Simulation summary

Compound & Symmetry & System & Method & Remark & Result \\
\hline
alpha-quartz SiO2 & P3221 & Sn on Si's site next to interstitial Cu, in its lowest form at each charge & DFT (r2SCAN) & not checked against measurements & (+2/+1) double donor level above the valence band 0.84 eV; pressure dependence of the (+2/+1) level above E$_{V}$, d(E$_{T}$ − E$_{V}$)/dP 57 meV/GPa; pressure coefficient of the energy separation from the (+2/+1) level up to the CBM 36 meV/GPa \\
monoclinic HfO2 & P21/c & Lu on Hf's site next to Si on Hf's site, charge 0, spin 1/2, about C1 symmetry, nucleus: O with 3 Hf at 2.05 to 2.12 Å, 2.72 Å from the atom with the most spin & hybrid DFT (HSE06) & a lower, rearranged state exists & isotropic part of the ¹⁷O hyperfine tensor -3.59 MHz; ¹⁷O anisotropic HFCC A$_{aniso}$ (A∥ = A$_{iso}$ + 2A_aniso) -2.74 MHz; ¹⁷O nuclear quadrupole coupling e²Qq/h -0.74 MHz; η 0.71; site spin magnetisation (Voronoi-cell integration) 0.015 electrons; s-orbital spin population in the atom's PAW sphere 0.001 electrons \\
SiI$_{3}$CH$_{3}$(ads) → CH$_{3}$(ads) + SiI$_{3}$(ads) on mixed-terminated (Si/Ti) Ti$_{5}$Si$_{3}$(0001) & - & - & harmonic transition-state theory on rev-vdW-DF2 & this method missed its lab check on barriers; the program warned about an electronic state; it probably has a faster way to split; only an estimate, as no saddle converged; further bonds break past the saddle & log10(k$_{1}$/s⁻¹), forward step, T = 200 °C 9.9; log10(k$_{1}$/s⁻¹), forward step, T = 300 °C 10.6; log10(k$_{1}$/s⁻¹), forward step, T = 400 °C 11.1; log10 of the reverse rate coefficient in s⁻¹ per surface site at 300 °C, for unit coverages of the reacting species -11.2; base-10 logarithm of the reactive sticking coefficient at 300 °C 0.0 \\
monoclinic ZrO$_{2}$ & - & carbon-yttrium pair ($\mathrm{C_{O}}$–$\mathrm{Y_{Zr}}$), +3 charge state, on the oxygen site with 3 zirconium neighbors between 2.05 and 2.16 Å & DFT (r2SCAN) & such values missed their lab check, which had only other elements & Zr 3d binding energy shift relative to defect-free bulk in the initial-state approximation (single atom 2.5 Å from the defect centre) 0.44 eV; Zr 3d binding energy shift relative to defect-free bulk in the initial-state approximation (single atom 3.0 Å from the defect centre) 0.56 eV; Zr 3d binding energy shift relative to defect-free bulk in the initial-state approximation (single atom 3.4 Å from the defect centre) 0.78 eV \\
alpha-Al2O3 & R-3c & Hf on Al's site next to interstitial H, charge +1, spin 1/2, about C1 symmetry, nucleus: Al with 6 O at 1.89 to 1.93 Å and 1 H at 1.93 Å, 1.93 Å from the atom with the most spin & PBEsol on HSE06 geometries & this charge is never the stable one & ²⁷Al quadrupolar coupling constant 0.64 MHz; site spin magnetisation (Voronoi-cell integration) -0.001 electrons \\
Ir(cyclo[C(CH$_{2}$CH$_{2}$)CHCHCHCH])(1,3-chd) on the Ir(100) surface & - & chd: 1,3-cyclohexadiene & r2SCAN+rVV10//rev-vdW-DF2 & the same calculation in rev-vdW-DF2 missed its lab check; an adsorbate's ring lies on the surface, and has nearly left its metal; some starts fell apart, so it may be short-lived & E$_{form}$ (ref. Ir(s), CH$_{4}$(g), H$_{2}$(g)) 10.02 eV \\
bare (0001)-oriented ruthenium surface & - & ordered monolayer of the phosphonic acid C10H6F17O3P (R-PO(OH)2 → RPO3H* + ½ H2, R = 1H,1H,2H,2H-perfluorodecyl), packing density 3.17 molecules/nm², 2 per supercell & rev-vdW-DF2 & - & number of gauche torsions along the tails, N$_{g}$ 0 per cell; mean number of adsorbate–substrate bonds 3 per molecule; mean bond length between adsorbate O and surface Ru 2.24 angstrom \\
β-Si$_{3}$N$_{4}$(0001) with NH$_{2}$ and NH coverages of 6.0 and 6.0 nm⁻² & - & band of the rock of NH2 bonded to Si (2 modes per cell) at the reacting site after the step N-H* + SiPh(OMe)3 → N-SiPh(OMe)2* + MeOH, 1.5 nm² surface cell & rev-vdW-DF2 & such values missed their lab check in r2SCAN+rVV10; the product may have lower forms & intensity-weighted band centre (harmonic) 900 cm-1 \\